Simulation summary

carbon in No. 227, substitutional Sb dopant, charge state q = 0, spin S = 1/2 / r2SCAN (remark: rough, as its electronic state depends on the k-points) / radial distance R of the 3 nearest C atoms from Sb 1.88 angstrom / Sb–C distance (4th nearest C atom) 1.90 angstrom